Calculated properties

1. Zn3MgCd4O8 [P1]: DFT (LDA) (remark: doubtful: it includes the strain energy of another functional's geometry) energy of mixing from CdZnO2 and CdMgO2 in the Cm structure -0.071 meV/atom